TPSS run on monoclinic La3Y3Nb2O14 (space group #6) (remark: doubtful: it includes the strain energy of another functional's geometry) finished: energy of formation = -3.33 eV per atom
LAK run on NbZr2TiSi4 (space group Pm) (remark: doubtful: it includes the strain energy of another functional's geometry) finished: energy of formation = -0.76 eV per atom
DFT-PBEsol run on rhombohedral CuAgBr2 (space group #160) finished: energy of formation = -0.34 eV per atom
DFT (LDA) run on monoclinic Pt3S2Se4 (space group #12) (remark: doubtful: it includes the strain energy of another functional's geometry) finished: energy of formation = -0.39 eV per atom
DFT-PBE run on monoclinic PbCdTe2O6 (space group #6) (remark: doubtful: it includes the strain energy of another functional's geometry) finished: energy of formation = -0.81 eV per atom
DFT-PBEsol run on tetragonal RuNi (space group #123) (remark: doubtful: it includes the strain energy of another functional's geometry) finished: energy of formation = 0.19 eV per atom
AM05 run on ScCu2N2Cl (space group P-6m2) (remark: doubtful: it includes the strain energy of another functional's geometry) finished: energy of formation = -0.40 eV per atom
RPBE run on Mg2Zn2SSeTe2 (space group Pm) (remark: doubtful: it includes the strain energy of another functional's geometry) finished: energy of formation = -0.79 eV per atom
PBE+D3 run on rhombohedral ordered In0.5AlGa0.5O3 (space group #146) (remark: doubtful: it includes the strain energy of another functional's geometry) finished: energy of formation = -2.49 eV per atom
DFT-PBEsol run on alpha-Si3N4 (remark: doubtful: it includes the strain energy of another functional's geometry) finished: energy of formation = -1.25 eV per atom [expt.: formation enthalpy -828.9 kJ/mol (α)]
PBEsol+D3(BJ) run on Ca2SeTe (space group R3m) (remark: doubtful: it includes the strain energy of another functional's geometry) finished: energy of formation = -1.45 eV per atom
DFT-PBE run on rhombohedral ordered Mg0.8Cd0.2S (space group #160) finished: energy of formation = -1.26 eV per atom
PBE+D3 run on rhombohedral ordered In0.5Ga1.5O3 (space group #146) (remark: doubtful: it includes the strain energy of another functional's geometry) finished: energy of formation = -1.88 eV per atom
DFT (LDA) run on triclinic HfSnSe2S2 (space group #1) (remark: doubtful: it includes the strain energy of another functional's geometry) finished: energy of formation = -0.86 eV per atom
MACE-MPA-0+D3(BJ) (machine-learned potential) run on tetragonal ordered Ba0.5Sr0.5Hf0.5Zr0.5O3 (space group #129) finished: energy of formation = -3.53 eV per atom
PET-MAD-S 1.6 (machine-learned potential) run on rhombohedral AgAl6 (space group #148) finished: energy of formation = 0.00 eV per atom
DFT-r2SCAN run on chalcopyrite CuGaSe2 (space group #122) (remark: doubtful: it includes the strain energy of another functional's geometry) finished: energy of formation = -0.58 eV per atom [expt.: formation enthalpy -316.6 kJ/mol]
DFT-PBE run on tetragonal Sc3P2 (space group #83) finished: energy of formation = -1.22 eV per atom
DFT-PBEsol run on monoclinic CoNiSi4 (space group #12) finished: energy of formation = -0.56 eV per atom
SevenNet-l3i5 (machine-learned potential) run on InGa2As3 (space group Cm) finished: energy of formation = -0.30 eV per atom
RPBE run on orthorhombic FeCoB (space group #46) (remark: doubtful: it includes the strain energy of another functional's geometry) finished: energy of formation = -0.24 eV per atom
DFT-PBE run on tetragonal PtNiSi2 (space group #99) (remark: doubtful: it includes the strain energy of another functional's geometry) finished: energy of formation = -0.43 eV per atom
r²SCAN+rVV10 run on orthorhombic ordered Sn0.25Ge0.125Si0.625 (space group #38) (remark: doubtful: it includes the strain energy of another functional's geometry) finished: energy of formation = 0.09 eV per atom
DFT-r2SCAN run on orthorhombic ordered ZnS0.5Se0.5 (space group #26) (remark: doubtful: it includes the strain energy of another functional's geometry) finished: energy of formation = -0.92 eV per atom